First-principles data

[rev-vdW-DF2//r2SCAN+rVV10] AlMe3 adsorbed on hydroxylated hexagonal La2O3(0001), with 10.0 OH per nm², molecularly adsorbed at 0.83 per nm² (remark: not checked against measurements; one of several forms of this termination; counts from the monomer, though the vapour can be largely dimers; the surface is metastable, as it has a lower form; a bond of the surface opens): adsorption energy (negative if bound) = -1.90 eV
[HSE06-D3//r2SCAN+rVV10] acetylacetone (enol) adsorbed on α-cristobalite SiO2(101) with 4.9 single silanols per nm², coverage 0.61 per nm², intact (remark: the same calculation in r2SCAN+rVV10 missed its lab check): adsorption energy (negative if bound) = -1.06 eV
[r2SCAN+rVV10] ZnEt2 adsorbed on hydroxylated β-Ga2O3(010), with 5.8 terminal OH and 5.8 bridging OH per nm², molecularly adsorbed at 0.73 per nm² (remark: not checked against measurements): adsorption energy (negative if bound) = -1.01 eV
[optB88-vdW//rev-vdW-DF2] Ni(CO)4 adsorbed on Al/Ni-terminated NiAl(110) precovered with 3.2 CH3 per nm², 0.94 nm² cell (remark: the same calculation in rev-vdW-DF2 missed its lab check on clean surfaces; it may split as it lands): adsorption energy (negative if bound) = -1.80 eV
[vdW-DF2] MoCl5 adsorbed on the clean Ru(0001) surface, molecularly adsorbed at 0.99 per nm² (remark: the same calculation in r2SCAN+rVV10 missed its lab check): adsorption energy (negative if bound) = -3.75 eV
[RPBE-D3//r2SCAN+rVV10] AlMeCl2 adsorbed on bare monoclinic ZrO2(-111), molecularly adsorbed at 0.75 per nm² (remark: not checked against measurements; counts from the monomer, though the vapour can be largely dimers): adsorption energy (negative if bound) = -2.70 eV
[r2SCAN+rVV10] N2O on amorphous Al2O3 with fluorine at 7.2 per nm², molecularly adsorbed at 0.90 per nm² (remark: not checked against measurements; one small patch, and a learned potential made the glass; the surface is metastable, as it has a lower form): adsorption energy (negative if bound) = -0.60 eV
[RPBE//rev-vdW-DF2] AlH2(CH3) adsorbed on the Al-terminated RuAl(100) surface (remark: the same calculation in rev-vdW-DF2 missed its lab check): adsorption energy (negative if bound) = -1.92 eV, formation energy (against Al(s), CH4(g) and H2(g)) = -0.37 eV